Computed values

| Crystal | Space group | System | Theory | Remark | Result |
|---|---|---|---|---|---|
| TiN | No. 225 | (111) facet (Ti termination), non-reconstructed | r2SCAN+rVV10 on rescaled PBEsol geometries | not checked against measurements | electron work function 4.88 eV |
| monoclinic ZrO2 | P21/c | Ti on Zr's site next to interstitial O, charge -1, spin 1/2, about C1 symmetry, nucleus: Ti with 7 O at 1.84 to 2.61 Å, part of the defect, 3.64 Å from the atom with the most spin | HSE06 hybrid DFT | transition-metal guests' couplings missed their lab check; this charge is never the stable one | ⁴⁷Ti Fermi contact term a_iso -0.13 MHz; ⁴⁷Ti anisotropic hyperfine coupling b (A∥ = a + 2b) -0.07 MHz |
| the reactant complex of the gas-phase reaction Ru(cyclo[CHCHCHCHN])(EtCp) + Si(NH2)4 → Ru(cyclo[CHCHCHCHN])(NH2) + Si(NH2)3(cyclo[C(CH2CH3)CHCHCHCH]) | - | singlet; second reactant: a molecular model of an amino group; surface modeled: silicon nitride | ωB97M-V//ωB97X-D3(BJ) | not checked against measurements | enthalpy relative to the separated reactants at 298 K -27.2 kJ/mol |
| perovskite SrTiO₃ with 1 In_Ti and 1 Nb_Ti substitutions in 8 formula units | - | lowest-energy config. found, stress = 0, SG P1, pseudocubic a ≤ b ≤ c, single domain, 0 K, const. strain | DFT-LDA | the same calculation in r2SCAN+rVV10 missed its lab check; a very soft mode makes the permittivity uncertain along one axis; functionals disagree over twofold along one direction; the cell is polar, so this may be a frozen ferroelectric's response; omits the quantum motion that keeps real SrTiO3 non-polar | ⟨εs⟩ 540; static dielectric tensor component εaa 82.7; b-axis static k value 700; c-axis static dielectric constant 830 |
| loss of O⁻ from OsO₃F₂ on gas-phase electron attachment to leave neutral OsO₂F₂ | - | - | CCSD(T)//ωB97X-D3(BJ) | not checked against measurements; some of this molecule's thresholds have a large triples correction | thermochemical threshold at 0 K 2.24 eV |
| Al₃GaP₄ | No. 215 | Ce_{Al}, ordered alloy | DD-RSH-CAM | a charge may not be stable; not checked against measurements | highest thermodynamically stable charge state 1 e; lowest thermodynamically stable charge state 0.00 e |
| product complex of the gas-phase reaction Hf(CH3)2Cp2 + Si(NH2)4 → Hf(CH3)2(NH2)Cp + Si(NH2)3(cyclo[CHCHCHCHCH]) | - | singlet; second reactant: a molecular model of an amino group; surface modeled: silicon nitride | r2SCAN-D4//ωB97X-D3(BJ) | not checked against measurements | enthalpy relative to the separated reactants at 298 K 91.8 kJ/mol |
| hydroxylated α-Al₂O₃(0001) surface with 15.3 nm⁻² of bridging OH | - | reaction O-Zr(NEtMe)3* + H2O → O-Zr(NEtMe)2(OH)* + HNEtMe (co-reactant's ligand exchange; following O-H* + Zr(NEtMe)4 → O-Zr(NEtMe)3* + HNEtMe; the grafted Zr is bonded to one O and two OH of the surface), A_cell = 1.37 nm² | r2SCAN+rVV10 | the saddle covers only part of the step | outward dipole change Δμ per cell (TS − initial surface) 0.27 e Å |
| amorphous oxide with a metal composition of In:Ga:Zn = 1:4:1 | - | O atom (bonded to 1 In and 2 Ga at 1.82 to 2.17 Å), no defects, quench #3 | HSE06 on r2SCAN geometries | such values missed their lab check; a learned potential made the glass | nuclear quadrupole coupling constant C_Q of ¹⁷O 4.53 MHz |
| clean β-Ga₂O₃(010) slab | - | Cl atom (bonded to 2 Ga of the surface) of reacted HfCl4 (split into Cl3Hf (on Ga and O) and Cl (on Ga)), coverage = 0.73/nm2 | HSE06 ΔSCF on r2SCAN+rVV10 geometries | its lab check passed, but had no case like this; the surface is metastable, as it has a lower form; other products may be lower | binding energy Eb of the chlorine 2p3/2 level with respect to the vacuum level of the surface without adsorbates (calibrated to one measured line) 205.68 eV |
| (110) ZnF₂ | - | ligand transfer F* + GeCl4 → Cl* + GeFCl3, which hands Cl to a top Zn atom (originally bonded to 5 F), 1.65 nm² slab cell | RPBE//r2SCAN+rVV10 | r2SCAN+rVV10 missed its lab check on barriers; a more strongly bound state lies off this path | overall barrier including desorption (largest rise from any state to a later one) 0.92 eV |
| Ge-I | - | (As_{Ge}–As_{Ge}) defect complex, lowest-energy structure taken separately for each charge | HSE06 hybrid DFT | the pair may not be bound | ΔEf (q = +1, EF = E_VBM) at a hydrostatic volume change ΔV/V0 = -1.5% 50 meV; ΔEf (q = +1, EF = E_VBM) at a hydrostatic volume change ΔV/V0 = +1.5% -49 meV; strain-induced change in formation energy of the defect in charge state +1 with the Fermi level at the valence band maximum, most favourable orientation, (001) biaxial strain of -2% 163 meV; strain-induced change in formation energy of the defect in charge state +1 with the Fermi level at the valence band maximum, most favourable orientation, (001) biaxial strain of +2% 72 meV; ΔE_form (-1% strain, uniaxial stress ∥ [110], q = +1, EF at VBM, most stable orientation) 57 meV; ΔE_form (+1% strain, uniaxial stress ∥ [110], q = +1, EF at VBM, most stable orientation) -13 meV |
| β-Si3N4(0001) with 6.0 NH2 and 6.0 NH per nm² | - | band of the rock of NH2 bonded to Si (mixed with the Si-N stretch of NH2 bonded to Si; motion of the slab's own bonds; the lower in wavenumber of 2 such; one mode per cell) at the reacting site after the step N-H* + N-Hf(NH2)3* → (N)2Hf(NH2)2* + NH3 (earlier: HfCl4 binds at N-H and loses Cl as HCl, then NH3 replaces the grafted group's Cl with NH2, releasing HCl (three times)), 1.5 nm² cell | DFT (PBEsol) | not checked against measurements; the product may have lower forms; less sure, as it couples to atoms that were held; rough, from few k-points | infrared intensity per cell, sum of the two in-plane polarizations 67 km/mol |
| Ag | No. 225 | Ru diffusion via vacancies, on the Ag sublattice, in a pair with one Ag vacancy | PBEsol on r2SCAN geometries | the same calculation in r2SCAN missed its lab check on differences between solutes | diffusion activation energy at the equilibrium vacancy concentration 2.35 eV; activation energy for diffusion with a frozen-in vacancy concentration 1.36 eV |
| rock salt Zn0.67Mg0.33O with Al on 4.17% of the cation sites and compensating vacancies on 2.08% of the cation sites | - | stress-free, one quasi-random Zn29Mg16Al2O48 cell | r2SCAN+rVV10 | - | effective coordination number of oxygen 5.8; average bond length of O 2.101 Å |
| reaction Zr(CH3)Cp2* → Zr(CH3)(Cp)* + (Cp)* on Al-terminated D023-ZrAl3(110) | - | - | harmonic transition-state theory on RPBE//rev-vdW-DF2 | the barrier may be far too high, as the path may not begin at the reactant's lowest pose | log10(kf/s⁻¹) at 200 °C 3.3; log10(kf/s⁻¹) at 300 °C 5.0; log10(kf/s⁻¹) at 400 °C 6.3; log10 of the reverse rate constant in s⁻¹ at 300 °C, per site at unit coverages 0.8 |
| a-InGaZnO₄ (cooling rate 3 K/ps) | - | Ga atom (bonded to 4 O; 3.71 Å from the defect) at an O vacancy holding one H (charge -1; as H on metal; the missing O was bonded to 1 In, 1 Ga and 1 Zn; nearest metals Zn at 1.7 Å, In at 2.0 Å, Ga at 2.6 Å, Ga at 3.4 Å and Ga at 3.6 Å) | HSE06 on r2SCAN geometries | such values missed their lab check; a learned potential made the glass; metals trap two of the electrons, and in HSE06 such forms are almost never as stable as charge +1 | gallium-71 quadrupolar coupling C_Q -27.5 MHz |
| wurtzite GaN | - | (Nᵢ–Ge_{Ga}) defect complex, charge +1, C1 but nearly Cs symmetry, atom: the defect's N, with 1 N, 1 Ge and 1 Ga as neighbours | r2SCAN meta-GGA | - | maximum eigenvalue of the atom's 3×3 on-site Hessian block (all other atoms frozen) 47.0 eV/Å²; on-site force constant along the intermediate principal axis (all other atoms fixed) 30.5 eV/Å²; minimum principal value of the onsite force-constant tensor Φii (all other atoms clamped) 3.72 eV/Å² |
| the aqueous equilibrium [RhCl2(H2O)4]⁺ + Cl⁻ ⇌ [RhCl3(H2O)3] + H2O | - | - | PBE0-D3(BJ)/SMD//B3LYP-D4 with no outer waters | the same calculation in ωB97M-V/SMD missed its lab check; the method's mean absolute error on like measurements is 10.0 log units | binding constant expressed as log10 K at 25 °C 11.2 |
| amorphous oxide with a metal composition of In:Ga:Zn = 2:3:1 | - | 12 Zn atoms, no defects, quench #4 | r2SCAN meta-GGA | not checked against measurements; a learned potential made the glass | initial-state Zn 1s XPS shift (std. dev. over atoms) 0.33 eV; lowest Zn 1s core-electron binding energy (CEBE) shift from the site average in the initial-state picture -0.59 eV; maximum initial-state Zn 1s CLS (site BE minus the atoms' mean BE) 0.51 eV |
| CH₃CH₂OH(a) → CH₃CH₂O(a) + H(a) on Ru(0001) precovered with 1.3 2,4-dimethylpentadienyl/nm² | - | 1.59 nm² cell, dmpd: 2,4-dimethylpentadienyl | RPBE//rev-vdW-DF2 | any barrier to entering the layer is left out | Ea,app (from the gas-phase reactant) 0.86 eV |
| amorphous oxide with a metal composition of In:Ga:Zn = 5:1:6 | - | In atom (bonded to 6 O at 2.08 to 2.37 Å), no defects, quench #7 | HSE06 on r2SCAN geometries | such values missed their lab check, which had only other elements; a learned potential made the glass | indium-115 quadrupolar coupling C_Q 264 MHz |
| slab model of the antipolar orthorhombic Pbca Hf₀.₅Zr₀.₅O₂ (100) surface (free-standing, 6 cation layers) | - | indices defined for lattice constants 10.0, 5.2, 5.1 Å, hafnium and zirconium occupying alternate planes, double-sided adsorption with 2 NH₃ per side in a 27 Å² cell | r2SCAN+rVV10 | not checked against measurements; sensitive to the arrangement of H | absolute vacuum-level difference between the two surfaces 0.00 eV |
| Zr–O bond cleavage in the zirconium silicate cluster model ZrF₃–OSi(OH)₃ by HF with H₃O⁺ in aqueous solution | - | pathway with the new ligand coordinating to the metal first, 3 additional explicit waters, preformed etchant complex at 1 mol/L | r2SCAN-D4/SMD//B3LYP-D4 | this method missed its lab check; the change with temperature is unreliable; the metal has fewer neighbors than in many solids, so may react far more easily than its film; the metal may hold too few waters; ωB97M-V's barriers on metals are below measured ones; forms with a further bridge, which can be much lower, were left out | lg(k/s⁻¹) per bond from Eyring theory at 80 °C and c(preassociated etchant) = 1 mol/L 7.9 |